Calculated properties

Task: estimate the hybrid DFT (HSE06) result for TiVO4(010) in Imm2, orthorhombic (5.6 Å film).
Answer: magnetic moment 0.17 μB per atom

Q: What does hybrid DFT (HSE06) give for a freestanding sheet of FeCuO in P4/nmm, tetragonal (2 layers) (remark: not the ground state)?
A: The magnetic moment is 1.38 μB per atom.

Task: estimate the hybrid DFT (HSE06) result for CmCd3O4 in Pm-3m, cubic.
Answer: magnetic moment 0.88 μB per atom

Task: estimate the hybrid DFT (HSE06) result for RuNi8 in I4/mmm, tetragonal.
Answer: magnetic moment 0.99 μB per atom

Task: estimate the DFT (r2SCAN) result for CoNi5Cu4(110) in P4/mmm, tetragonal (7.0 Å film).
Answer: magnetic moment 0.48 μB per atom

Task: estimate the rVV10 result for a freestanding sheet of MnSnS4 in P2/m, monoclinic (1 layer).
Answer: magnetic moment 0.50 μB per atom

Task: estimate the DFT (r2SCAN) result for the (110) surface of VSnS4 in Imma (7.4 Å film) (remark: doubtful).
Answer: magnetic moment 0.11 μB per atom

Q: What does HSE12s give for Co3PtPd2 in C2/m, monoclinic?
A: The magnetic moment is 1.28 μB per atom.

Q: What does DFT (r2SCAN) give for the (110) surface of Ti2MoMn3 in P4/mmm (4.2 Å film) (remark: doubtful)?
A: The magnetic moment is 0.85 μB per atom.

Q: What does r2SCAN+rVV10 give for the (001) surface of FeCo4Ni4 in I4/mmm (6.9 Å film)?
A: The magnetic moment is 1.50 μB per atom.

Task: estimate the optPBE-vdW result for the (110) surface of Co8Si in I4/mmm (20.8 Å film).
Answer: magnetic moment 1.27 μB per atom

Q: What does DFT (r2SCAN) give for FeVO4-IV(001) (9.5 Å film) (remark: not the ground state)?
A: The magnetic moment is 0.83 μB per atom.

Q: What does DFT-PBEsol give for Cu9Co2Sb in P-3m1, trigonal (remark: not the ground state)?
A: The magnetic moment is 0.17 μB per atom.

Q: What does HSE03 give for Fe2Co2Al7(100) in C2/m, monoclinic (8.9 Å film)?
A: The magnetic moment is 0.65 μB per atom.

Q: What does DFT-PBEsol give for CoNiCu2 in C2/m, monoclinic?
A: The magnetic moment is 0.53 μB per atom.

Task: estimate the PBEsol+SOC result for CrAl3 in P63/mmc.
Answer: magnetic moment 0.56 μB per atom

Task: estimate the DFT (r2SCAN) result for Co2Ni2GeSi3(110) in Fmm2, orthorhombic (11.0 Å film).
Answer: magnetic moment 0.14 μB per atom

Task: estimate the hybrid DFT (HSE06) result for TaFe(110) in Pm-3m, cubic (4.3 Å film).
Answer: magnetic moment 0.49 μB per atom

Q: What does HISS give for the (100) surface of GdTe2 in P4/nmm (8.8 Å film)?
A: The magnetic moment is 2.33 μB per atom.

Q: What does hybrid DFT (HSE06) give for PdNi2RhO6 in R3 (remark: doubtful)?
A: The magnetic moment is 0.30 μB per atom.

Task: estimate the hybrid DFT (HSE06) result for Co5Pt2(001) in C2/m, monoclinic (11.4 Å film).
Answer: magnetic moment 1.58 μB per atom

Q: What does HSE12s give for Zr3Cr2N5(100) in C2/m, monoclinic (8.8 Å film)?
A: The magnetic moment is 0.70 μB per atom.

Task: estimate the DFT (r2SCAN) result for CoNiCuAl(110) in F-43m, cubic (4.0 Å film).
Answer: magnetic moment 0.41 μB per atom

Q: What does DFT-PBEsol give for Ni3PdAu2Zn2 in Fmmm, orthorhombic?
A: The magnetic moment is 0.11 μB per atom.